wurtzite GaN in P63mc, F on N's site next to Mn on Ga's site, charge +1, spin 5/2, about Cs symmetry, nucleus: F with 3 Ga at 2.14 to 2.22 Å and 1 Mn at 2.29 Å, part of the defect, 2.29 Å from the atom with the most spin by DD-PBE0 on HSE06 geometries => ¹⁹F isotropic hfc constant 58.3 MHz, anisotropic hf coupling A_aniso of ¹⁹F (A∥ = A_iso + 2A_aniso) 8.63 MHz, spin density integrated over the atom's Voronoi cell 0.063 electrons